According to r2SCAN on r2SCAN+rVV10 geometries, a surface Ti atom (bonded to 5 N, and to I of the adsorbate; level with the adsorbate-free surface's top heavy atom; one of 4 alike) beside intact adsorbed SiI4 on pristine TiN (100) facet (adsorbed at an areal density of 0.86/nm²) (remark: partly dissociated, with a bond stretched by over 18%; at best metastable, as a reacted form is lower) has a ground-state QTAIM charge of Ti of 1.87 e and a final-state partial charge on Ti from Bader analysis, including the charge of the core hole of 1.48 e.